{"formula": "CuSe2O7", "sg": "C2/c", "xc": "r²SCAN+U+rVV10", "computed minimum direct energy gap [eV]": 2.49}
{"formula": "ZnB6N6", "sg": "P-62m", "xc": "r²SCANh", "volume per atom [Å³ per atom]": 11.4}
{"formula": "Cs23AlTh12Se36", "sg": "Cm", "xc": "HSEsol", "formation energy from the elements [eV/atom]": -1.71}
{"formula": "Cs2Te", "sg": "Pnma", "xc": "r²SCAN+rVV10", "net magnetic moment μ [Bohr magnetons per atom]": 0.00}